Compound, Symmetry, Case, Functional, Remark, Result, experiment
Pt2S2SeTe, No. 156, -, r2SCAN+D3(BJ), -, unit-cell edge length a 3.708 Å; c lattice constant 20.99 Å, -
Pb4MgS4Se, No. 12, -, r²SCAN, -, unit-cell edge length a 13.80 Å; cell parameter along the b axis 4.141 Å; c lattice constant 10.33 Å, -
ordered Hf0.5Ti0.5O2, No. 30, -, GGA-PBEsol, -, unit-cell edge length a 5.011 Å; cell parameter along the b axis 4.755 Å; c lattice constant 5.630 Å, -
YCuIn, P-62m, -, r²SCAN, -, unit-cell edge length a 7.427 Å; c lattice constant 3.944 Å; D_calc 7.067 g cm⁻³; average nearest-neighbor distance ⟨d_NN⟩ 2.834 Å; shortest interatomic contact 2.725 Å, -
PdB23Si8, No. 8, -, r²SCAN, -, unit-cell edge length a 14.19 Å; cell parameter along the b axis 8.406 Å; c lattice constant 6.219 Å, -
SnLa4Sb2, No. 122, -, r²SCAN, -, unit-cell edge length a 9.762 Å; c lattice constant 9.768 Å, -
HfSnO4, Pmmm, "Cl substituting for O (next to 1 Hf and 2 Sn), 12.5% Cl", r²SCAN, -, unit-cell edge length a 3.252 Å; cell parameter along the b axis 6.812 Å; c lattice constant 8.117 Å; average nearest-neighbor distance at the 3-coordinate dopant site 2.679 Å; lattice volume change on a per-atom basis 21.34 %, -
Al2GaCuRh2Hf3, No. 38, -, r²SCAN, -, unit-cell edge length a 3.311 Å; cell parameter along the b axis 12.43 Å; c lattice constant 7.208 Å; D_calc 10.40 g cm⁻³; average nearest-neighbor distance ⟨d_NN⟩ 2.621 Å; shortest interatomic contact 2.491 Å, -
PbSnRu2O6, R3, -, r²SCAN, -, unit-cell edge length a 5.480 Å; c lattice constant 14.17 Å, -
ordered InTe0.5Se0.5, No. 8, -, r2SCAN+D3(BJ), -, unit-cell edge length a 11.87 Å; cell parameter along the b axis 4.253 Å; c lattice constant 5.034 Å, -
Pb5SnS5Se, P3m1, "Cl substituting for Se, 1 in 4", r²SCAN, -, unit-cell edge length a 4.228 Å; c lattice constant 20.84 Å; average nearest-neighbor distance at the 6-coordinate dopant site 3.126 Å; lattice volume change on a per-atom basis 0.236 %, -
AlZn2AgO4, No. 121, "F(O), 1 out of 20", r²SCAN, -, unit-cell edge length a 4.840 Å; c lattice constant 8.407 Å; average nearest-neighbor distance at the 3-coordinate dopant site 2.165 Å; lattice volume change on a per-atom basis 1.603 %, -
CrTiZr4N6, No. 156, -, GGA-PBEsol, -, unit-cell edge length a 3.157 Å; c lattice constant 15.00 Å, -
Ti3VCo4, P4/mmm, -, GGA-PBEsol, -, unit-cell edge length a 2.926 Å; c lattice constant 11.61 Å; D_calc 7.187 g cm⁻³; average nearest-neighbor distance ⟨d_NN⟩ 2.521 Å; V–neighbour distance averaged over the 8 closest atoms 2.492 Å, -
SnInSb, No. 156, "Ga(Sn), doped with 25% gallium", r²SCAN, -, unit-cell edge length a 4.275 Å; c lattice constant 5.426 Å; average nearest-neighbor distance at the 6-coordinate dopant site 2.932 Å; lattice volume change on a per-atom basis -3.170 %, -
Ga4Ni3RhY2, No. 21, "Fe(Ni) (4-fold site), 1 out of 9", r²SCAN, -, unit-cell edge length a 5.660 Å; cell parameter along the b axis 5.682 Å; c lattice constant 10.21 Å; average nearest-neighbor distance at the 4-coordinate dopant site 2.535 Å; lattice volume change on a per-atom basis 0.454 %, -
K5AuI4, I4/mmm, -, r²SCAN, -, unit-cell edge length a 4.969 Å; c lattice constant 35.07 Å, -
Pb2RbBr5, No. 69, "Bi(Pb), 1 out of 8", r²SCAN, -, unit-cell edge length a 12.02 Å; cell parameter along the b axis 12.10 Å; c lattice constant 14.79 Å; average nearest-neighbor distance at the 8-coordinate dopant site 3.230 Å; lattice volume change on a per-atom basis 0.743 %, -
YPdAs2, C2/m, "Ni substituting for Pd, 1 in 8", r²SCAN, "doubtful: the cells may differ in a second way, such as a distortion that only some of them made, so their differences needn't come from the stated change", unit-cell edge length a 5.754 Å; cell parameter along the b axis 5.758 Å; c lattice constant 9.921 Å; average nearest-neighbor distance at the 8-coordinate dopant site 2.637 Å; lattice volume change on a per-atom basis -0.269 %, -
Ga3Fe, No. 136, "Br(Ga) (3-fold site), 1 out of 24", r²SCAN, doubtful, unit-cell edge length a 6.229 Å; c lattice constant 6.559 Å; average nearest-neighbor distance at the 3-coordinate dopant site 2.625 Å; lattice volume change on a per-atom basis 2.424 %, -
AlCu5Co2, No. 166, "Ni(Co), doped with 25% nickel", GGA-PBEsol, -, unit-cell edge length a 2.541 Å; c lattice constant 49.31 Å; average nearest-neighbor distance at the 12-coordinate dopant site 2.512 Å; lattice volume change on a per-atom basis -0.097 %, -
Al5Co2, No. 194, "Ti(Al) (next to 6 Al and 6 Co), 1 out of 20", r²SCAN, -, unit-cell edge length a 7.646 Å; c lattice constant 7.538 Å; average nearest-neighbor distance at the 12-coordinate dopant site 2.578 Å; lattice volume change on a per-atom basis 1.109 %, -
Ru2RhCo5, P3m1, "Fe substituting for Ru (site 1 of 2), 12.5% Fe", r²SCAN, -, unit-cell edge length a 2.592 Å; c lattice constant 16.46 Å; average nearest-neighbor distance at the 12-coordinate dopant site 2.578 Å; lattice volume change on a per-atom basis -0.320 %, -
Cr3Si-type Nb3Sb, -, -, r²SCAN, -, unit-cell edge length a 5.278 Å; D_calc 9.047 g cm⁻³; average nearest-neighbor distance ⟨d_NN⟩ 2.717 Å; Sb–neighbour distance averaged over the 12 closest atoms 2.950 Å, "a = 5.262 Å (A15), density = 9.126 g/cm³ (β-W)"